Computed values

SrTaF7 (space group P21/m, monoclinic), Se on the F site (site 3 of 5), 1 in every 28 substituted | r2SCAN | mean distance from the doped site to its nearest neighbour 2.578 Å | change in volume per atom 5.014 %